Simulation summary

When the PtBaGe3(103) surface (#107) is calculated with DFT (PBE), the surface energy is 0.72 J/m2.
When the Ni3RbS3(011) surface (#69) is calculated with DFT (PBE), the surface energy is 0.33 J/m2.
When BaPbB2O6 (#148) is calculated with r2SCAN meta-GGA, the electron effective mass is 0.96 m_e.
We ran RPBE on the (100) surface of Nb5Ge2B (I4/mcm) and found that its adsorption energy of H by RPBE is -0.89 eV, its adsorption energy of N by RPBE is -1.64 eV and its adsorption energy of H less that of N by RPBE is 0.75 eV.